First-principles data

Formula; Space group; Theory; Result
Na5Br4Cl; Immm; HSE06; "calculated smallest valence-to-conduction band separation at the same k-point 5.54 eV; calculated band-gap energy (incl. SOC) 5.40 eV; calculated smallest same-k valence-to-conduction gap with SOC 5.40 eV"
LiSrVF6; P312, No. 149; r2SCAN+U; V local moment 1.54 Bohr magnetons
CuAlOSe; P4/nmm, No. 129; r²SCAN; "Re(ε) at 633 nm 12; imaginary part of the relative permittivity at 633 nm 8.5"
Ba2Pd6BiP; Pmmn, No. 59; r²SCAN; resistivity × MFP, worst axis 72.3 ×10⁻¹⁶ Ω m²
BaRhAl2; Pnma; r²SCAN; "nearest-neighbour bond length d(Rh–Al) 2.50 Å; nearest-neighbour bond length d(Ba–Rh) 3.13 Å"
AlSbO3; R-3, No. 148; r2SCAN+rVV10; "electron effective mass mn* (density of states) 4.2 m_e; 300 K effective density of conduction-band states NC 2.2e+20 cm^-3; energy of the next conduction band above the lowest one 1.01 eV; mh* 0.69 m_e; density of states effective mass of holes 0.66 m_e; hole effective density of states (Nv) at room temperature 1.4e+19 cm^-3"
Li4CoHfO6; C2, No. 5; r2SCAN+U; magnetic moment 0.00 μB per atom
CaMgGa; Pmmn, No. 59; r²SCAN; DOS at the Fermi level 0.41 per eV per atom
ScCoIrAl; F-43m, No. 216; r²SCAN; "lightness in the CIE L*a*b* color space 74; redness (a*) -6; b* value 5; chroma in the CIE L*a*b* colour space 8"
Sr3Ca3As4P2; P-62m, No. 189; r2SCAN+rVV10; "energy above the convex hull 18 meV/atom; E_coh 3.93 eV per atom; ρ 3.74 g/cm3"
ThMgIr4; F-43m, No. 216; r²SCAN; "interband ε2 at 0.5 eV 113; interband ε2 at 0.75 eV 92; interband ε2 at 1 eV 48; interband ε2 at 1.25 eV 37; interband ε2 at 1.5 eV 35; interband ε2 at 2 eV 33"
Na2LiVBr6; R3, No. 146; r2SCAN+U+rVV10; "average QTAIM charge of Na 0.87 e; average QTAIM charge of Li 0.92 e; average QTAIM charge of V 1.66 e; average QTAIM charge of Br -0.72 e"
La4Co3Al16; P4/mmm; r²SCAN; "interband ε2 at 3 eV 21; interband ε2 at 5 eV 7.7"
Ca2Y; Cmcm, No. 63; r²SCAN; resistivity × MFP, worst axis 56.5 ×10⁻¹⁶ Ω m²
Al2BiSb; I-42d, No. 122; r2SCAN+rVV10; "energy above the convex hull 14 meV/atom; E_coh 3.31 eV per atom; ρ 5.24 g/cm3; ΔEf with SOC -0.083 eV per atom"
La5AgIn4; P4/mmm, No. 123; r²SCAN; "net magnetization 0.009 T; spin polarization at EF -1 %"